First-principles data

Compound & Symmetry & Case & Method & Result \\
\hline
calcium dichloride(1 1 0) surface & Fm-3m & film 9.4 angstroms in thickness & HSEsol & ionisation energy 7.24 eV \\
ordered SrBr$_{1.5}$I$_{0.5}$ & P-6m2 & - & DFT-r2SCAN & enthalpy of formation -2.22 eV per atom \\
ordered Ge$_{0.25}$Sn$_{0.75}$O$_2$ & P2/m & - & rigid-ion Morse (force field) & shear modulus (VRH average) 123.3 GPa; VRH-averaged elastic modulus E 313.6 GPa \\
Hf$_2$TiSnS$_8$ & Cm & ultrathin sheet, 2-layer & PBE+D3(BJ) & effective mass of electrons 0.35 m₀ \\